First-principles data

The (111) facet of CaCl₂ in Fm-3m, No. 225 (film thickness 3.8 Å) was studied in PET-OMAD-S (machine-learned potential), where its surface energy σ equals 0.20 J/m^2.
Within RPBE, the (010) facet of CoNiGeSi in P2₁/m, No. 11 (film thickness 6.5 Å) (remark: doubtful: it includes the strain energy of another functional's geometry) is found to have a surface energy σ of 1.72 J/m^2.
The (100) facet of Ta₃B₂ in P4/mbm, No. 127 (film thickness 9.3 Å) was studied in DFT (PBE), where its surface energy σ equals 3.32 J/m^2.
Within PET-OMAD-S (machine-learned potential), the (010) facet of PdNiSi₂ in Pmn2₁, No. 31 (film thickness 16.1 Å) is found to have a surface energy σ of 1.77 J/m^2.
Within DFT (PBEsol), the (10-10) facet of hexagonal NiSb (film thickness 6.8 Å) is found to have a surface energy σ of 1.09 J/m^2.
Within DFT-LDA, the (100) facet of TiGeSi in Fdd2, No. 43 (film thickness 4.9 Å) (remark: doubtful: it includes the strain energy of another functional's geometry) is found to have a surface energy σ of 1.45 J/m^2.
Within DFT (PBEsol), the (11-20) facet of AuCuSn₂ in P-3m1, No. 164 (film thickness 8.5 Å) is found to have a surface energy σ of 0.88 J/m^2.
The (11-20) facet of MgScAlO₄ in R3m, No. 160 (film thickness 8.2 Å) was studied in PBE+D2 (remark: doubtful: it includes the strain energy of another functional's geometry), where its surface energy σ equals 1.51 J/m^2.
The (11-20) facet of GaAlNAs in P3m1, No. 156 (film thickness 5.3 Å) was studied in PET-OMat-S (machine-learned potential), where its surface energy σ equals 0.35 J/m^2.
The (100) surface of TiNbGe2 in Cmmm (5.4 Å film) was studied in DFT (PBEsol), where its surface energy σ equals 1.97 J/m^2.
Within DFT (PBE), the (11-20) facet of ordered Ga₀.₂Al₀.₈P₀.₂As₀.₈ in R3m, No. 160 (film thickness 6.0 Å) is found to have a surface energy σ of 0.75 J/m^2.
Within DFT (PBEsol), the (11-20) facet of ordered AlAs₀.₅Sb₀.₅ in P3m1, No. 156 (film thickness 10.4 Å) is found to have a surface energy σ of 0.58 J/m^2.
Within r2SCAN meta-GGA, the (010) facet of ordered ZrSi₀.₅Ge₀.₅ in Pmn2₁, No. 31 (film thickness 14.0 Å) (remark: doubtful: it includes the strain energy of another functional's geometry) is found to have a surface energy σ of 2.18 J/m^2.
Experimentally, SiO2 (phase not stated) has a mean surface energy of 0.287 J/m² (surface free energy in vacuo). Within DFT (PBEsol), the (001) facet of α-cristobalite SiO₂ in P4₁2₁2, No. 92 (film thickness 5.3 Å) is found to have a surface energy σ of 2.04 J/m^2.
Within PET-MAD-S 1.6 (machine-learned potential), the (100) facet of HfMoO₅ in Pmn2₁, No. 31 (film thickness 7.7 Å) is found to have a surface energy σ of 0.35 J/m^2.
Within r2SCAN meta-GGA, the (100) surface of CuBiOTe in P4/nmm (6.0 Å film) is found to have a surface energy σ of 0.44 J/m^2.
The (010) facet of AgCuS₂ in P2₁/c, No. 14 (film thickness 7.0 Å) was studied in PBEsol+D3(BJ) (remark: doubtful: it includes the strain energy of another functional's geometry), where its surface energy σ equals 0.96 J/m^2.
The (10-11) facet of AlB2-type ScB₂ in P6/mmm, No. 191 (film thickness 10.7 Å) was studied in r2SCAN meta-GGA (remark: doubtful: it includes the strain energy of another functional's geometry), where its surface energy σ equals 2.47 J/m^2.
Within PET-OMAD-S (machine-learned potential), the (010) surface of SnSi2CGe2 in Imm2 (5.8 Å film) is found to have a surface energy σ of 1.09 J/m^2.
The (001) surface of Ta3Ge2Si4 in C2 (13.3 Å film) was studied in PET-OMat-S (machine-learned potential), where its surface energy σ equals 1.61 J/m^2.
The (111) surface of fluorite-type CoSi2 in Fm-3m (15.3 Å film) was studied in DFT (PBE) (remark: doubtful: it includes the strain energy of another functional's geometry), where its surface energy σ equals 1.46 J/m^2.
The (11-20) facet of ordered Ga₀.₅Al₀.₅P₀.₅As₀.₅ in P3m1, No. 156 (film thickness 7.9 Å) was studied in PET-OMAD-S (machine-learned potential), where its surface energy σ equals 0.74 J/m^2.
The (11-20) facet of KO₃Cl phase II (film thickness 17.1 Å) was studied in r2SCAN meta-GGA, where its surface energy σ equals 0.18 J/m^2.
Within DFT (PBEsol), the (11-20) facet of MgAu₂TiGe₂ in R3m, No. 160 (film thickness 8.6 Å) is found to have a surface energy σ of 1.37 J/m^2.